{"formula": "FeMnO₆Sr₂", "sg": "Fm3̄m, #225", "xc": "DFT (PBEsol)", "maximum spin magnetic moment on a single atom [μB]": 2.994}
{"formula": "phosphorus(V) fluoride (PF₅)", "sg": "P6₃/mmc, #194", "case": "+4.5% shear, axes [11̄00] and [0001]", "xc": "PBEsol+D3(BJ)", "strain energy per atom [meV atom⁻¹]": 0.304, "shear stress [GPa]": 0.165}
{"formula": "Cu₂O₄SnZn", "sg": "P4mm, #99", "case": "P = 6 GPa", "xc": "r2SCAN+D3(BJ)", "remark": "doubtful: the cell's symmetry or starting geometry may have kept it from a lower structure", "average volume per atom [Å³/atom]": 12.2}
{"formula": "nickel (Ni)", "sg": "P6₃/mmc, #194", "xc": "PET-OMat-S (machine-learned potential)", "lowest optical phonon frequency at Γ (imaginary shown as negative) [1/cm]": 99.68}